First-principles data

initially clean Mo(100) with 7.6 Cl atoms added per nm², recoil ejection of MoCl from the surface, whole MoCl group kicked away from the surface along its normal, ligands shared with neighbours included, 9 Mo-Mo, 1 Mo-Cl and 1 Cl-Mo surface bonds, Mo 2.03 Å below the topmost atom, 0.79 nm² slab cell at 0 K / r²SCAN+rVV10 on r²SCAN geometries (remark: the same calculation in r2SCAN missed its lab check on differences between elements' cohesive energies) / frozen-geometry removal energy E_rem of neutral MoCl: 8.23 eV
HF-treated Si(110) (starting termination of one H per top Si, uptake of 4.8 HF per nm²), recoil ejection of H from the surface, PKA: H with 1 H–Si bond to the surface, depth from topmost atom: 0.05 Å, direction: outward normal, cell: 1.25 nm², temperature: 0 K / r²SCAN+rVV10 on r²SCAN geometries (remark: the same calculation in r2SCAN missed its lab check on differences between elements' cohesive energies) / energy to remove a neutral H atom to infinity without relaxation: 3.83 eV
initially bare amorphous HfO2, then modified (O replaced by 2 Cl: 2.5 per nm²), recoil ejection of HfCl from the surface, kick along the outward normal to the group HfCl as a whole with ligands that it shared with its neighbours, which has 3 Hf-O, 3 Hf-Cl and 1 Cl-Hf bonds to the surface and whose Hf lies 3.63 Å below the highest atom, 1.19 nm² cell at 0 K / PBEsol on r²SCAN geometries (remark: not checked against measurements; a learned potential made the glass) / frozen-geometry removal energy E_rem of neutral HfCl: 19.26 eV
rearranged form of amorphous SiO2 with OH, then modified (added HCl: 2.8 per nm²), recoil ejection of Cl from the surface, kick along the outward normal to the Cl atom, which has no covalent bonds to the surface and lies 0.25 Å below the highest atom, 1.45 nm² cell at 0 K / HSE06 on r²SCAN geometries (remark: not checked against measurements; it's an ion on the surface but leaves neutral, so this includes moving an electron; a learned potential made the glass) / energy to remove a neutral Cl atom to infinity without relaxation: 5.66 eV